Calculated properties

Formula & Space group & Case & Method & Remark & Result & experiment \\
\hline
TbIrPb & P-62m & - & DFT (r2SCAN) & - & mass density 14.04 g/cm³; density of states at the Fermi energy 0.51 per eV per atom & - \\
Th31Zr & Pm-3m & - & DFT (PBEsol) & - & modulus of elasticity in shear 43 GPa; elastic modulus (E) 104 GPa & - \\
B82-Zr2Al & P63/mmc & - & DFT (r2SCAN) & - & average volume per atom 20.6 Å³ per atom & - \\
ZrSe2 (zirconium diselenide) & P-3m1 & Co at an interstitial site & the study of a defect (r²SCAN+rVV10, against HSE06's band edges) & - & formation energy of the defect with the Fermi level at mid-gap, under growth conditions that favour it -0.07 eV; interstitial E_f at EF = Eg/2 (elemental chemical potential) -0.07 eV & - \\
Bi2O2Te (bismuth oxytelluride) & I4/mmm & Li at an interstitial site & the study of a defect (r²SCAN, against HSE06's band edges) & - & formation energy of the defect with the Fermi level at mid-gap, under growth conditions that favour it 1.26 eV; interstitial E_f at EF = Eg/2 (elemental chemical potential) -0.81 eV & - \\
Hf2Ga & I4/mcm & - & r²SCAN+rVV10 & - & mass density 12.19 g/cm³; formation energy with respect to competing phases -12 meV per atom; E_coh 5.95 eV per atom; density of states at the Fermi energy 0.81 per eV per atom & - \\
W7Mo24Cr & Fm-3m & - & DFT (r2SCAN) & - & formation energy 0.02 eV per atom & - \\
Bi2Ga4S9 (101) & P21/m & - & r²SCAN+rVV10 & - & IP 5.42 eV & - \\
Y4Ni3Zn & Pm & - & DFT (r2SCAN) & - & formation energy -0.36 eV per atom & - \\
CaCu2In & Pmma & - & DFT (r2SCAN) & - & average volume per atom 19.1 Å³ per atom & - \\
Mg16Co15PdGe16 & I-42m & - & DFT (r2SCAN) & - & average volume per atom 15.4 Å³ per atom & - \\
rock-salt lead sulfide & - & neutral vacant S site & r²SCAN+rVV10 & - & net moment change per monovacancy (ΔM_vac) 0.00 Bohr magnetons & - \\
Ca3Ir4Ge4 & I-43m & - & DFT (r2SCAN) & - & average volume per atom 19.8 Å³ per atom & - \\
ordered CdSn0.5Si0.5P2 & I-4 & - & r²SCAN+rVV10 & - & mass density 4.46 g/cm³; formation energy with respect to competing phases 3 meV per atom; E_coh 3.36 eV per atom & - \\
Ag2BeGeSe4 & I-4 & neutral vacant Se site, under selenium-rich conditions & DFT (r2SCAN) & - & formation energy E_f 1.87 eV & - \\
Tl2CdSnTe4 (110) & I-42m & atoms: as cut & r²SCAN+rVV10 & - & semi-local DFT ionization potential (IP) 3.59 eV; depth of the conduction band minimum below the vacuum level in semilocal DFT 3.34 eV & - \\
GeF2 (germanium difluoride) & P212121 & - & r²SCAN+rVV10 & - & mass density 4.04 g/cm³; formation energy with respect to competing phases 21 meV per atom; E_coh 4.12 eV per atom & density = 3.64 g/cm³ (orthorhombic, 298 K), cohesive energy = 4.19 eV per atom (heats of formation) \\
Ba2Ru7O18 (010) & P-1 & - & DFT (r2SCAN) & - & H adsorption energy at an anion site -1.36 eV & - \\
Ca3NdMn4O12 & Pm & - & DFT (r2SCAN) & - & formation energy -2.72 eV per atom & - \\
Y2PdZn & Amm2 & - & DFT (r2SCAN) & - & mass density 6.33 g/cm³; formation energy with respect to competing phases 21 meV per atom; E_coh 4.09 eV per atom; density of states at the Fermi energy 0.86 per eV per atom & - \\
NbMn2 Laves phase (10-10) & - & - & RPBE & - & hydrogen adsorption energy calculated with the RPBE functional -0.86 eV; chlorine adsorption energy calculated with the RPBE functional -2.21 eV; ΔE_H* − ΔE_Cl* (RPBE) 1.35 eV & - \\
CuInSiSe4 & I-4 & - & a fit to the RPA's screening (on r²SCAN's bands) & - & inverse screening length 1.20 Å⁻¹ & - \\
MnFeSn4 (101) & I422 & - & DFT (r2SCAN) & - & specific surface energy 0.71 J/m^2 & - \\
LaNi4B (10-11) & P6/mmm & non-spin-polarized & r²SCAN+rVV10 & - & specific surface energy 2.04 J/m^2 & - \\
RbNpO3 & Pm-3m & - & r²SCAN+rVV10 & - & net magnetic moment μ 0.00 Bohr magnetons per atom & - \\
DyCuIn (20-21) & P-62m & - & DFT (r2SCAN) & - & specific surface energy 1.29 J/m^2 & - \\
CuInSiTe4 & I-4 & - & hybrid DFT (HSE06) & - & calculated minimum direct band gap 1.88 eV; calculated fundamental gap including spin–orbit effects 1.51 eV & - \\
ordered AgInTe0.5S1.5 & C2 & - & an optimally tuned hybrid with spin-orbit coupling & - & calculated Eg 1.62 eV & - \\
Dy2NiIr & P21/m & - & DFT (r2SCAN) & - & B0 99 GPa & - \\
LiMnO2 & Pmmn & (010) surface & r²SCAN+U & - & H2O adsorption energy (ΔE_ads) at a cationic metal or metalloid center -0.38 eV; CO adsorption energy (ΔE_ads) at a cationic metal or metalloid center -0.12 eV; E_ads(CO) − E_ads(H2O) on a metal or metalloid ion 0.26 eV & - \\
NiSc7Br12 & R-3 & - & r²SCAN+rVV10 & the magnetic order is undecided & net magnetic moment μ 0.05 Bohr magnetons per atom & - \\
OsSi15C16 & Cm & (010) surface & DFT (r2SCAN) & - & specific surface energy 2.58 J/m^2 & - \\